With r2SCAN+rVV10, we obtain for Ta4MoSe10 (space group Cm) a Ta 5d contribution to N(E_F) in states per eV per Ta atom of 0.49, a Mo 4d contribution to N(E_F) in states per eV per Mo atom of 0.23 and a Se 4p contribution to N(E_F) in states per eV per Se atom of 0.067.